crystal & system & theory & average length of the stretching bonds [Å] \\
\hline
α-cristobalite SiO$_{2}$(101) surface with 4.9 single silanol groups per nm² & band of the C-C stretch of CH bonded to two C and Hf (the higher in wavenumber of 2 such; 2 modes per cell) at the reacting site before the step O-Hf(C5H5)(NMe2)(OH)* + H2O → O-Hf(C5H5)(OH)2* + HNMe2 (earlier: HfCp(NMe2)3 binds at O-H and loses NMe2 as HNMe2, then H2O replaces the grafted group's NMe2 with OH, releasing HNMe2), 1.6 nm² cell & PBEsol & 1.419 \\